## SnP7 (space group R-3, #148)
an optimally tuned hybrid (PBE-based) results
SR exact-exchange weight from optimal tuning: 20.5 %
position variance ⟨r²⟩ − ⟨r⟩² of the tuning Wannier function: 7.73 Å²